DFT results

Compound	Symmetry	Case	Functional	Result
Ca3FeO4	Pmmm	-	r2SCAN	density 3.77 g/cm³; energy above the lowest-energy combination of other phases 70 meV per atom; energy of cohesion 5.50 eV atom⁻¹
Cu3Sb	Fm-3m	no spin	r2SCAN+rVV10	density 8.97 g/cm³; energy of cohesion 3.59 eV atom⁻¹; density of states at the Fermi energy 0.254 per eV per atom
La8Fe4Ti4P3N12S	P4mm	-	r2SCAN	density 6.10 g/cm³; energy of cohesion 5.89 eV atom⁻¹; density of states at the Fermi energy 0.106 per eV per atom
Zn4HfN4	Pnnm	-	r2SCAN	density 7.82 g/cm³; energy above the lowest-energy combination of other phases 32 meV per atom; energy of cohesion 4.00 eV atom⁻¹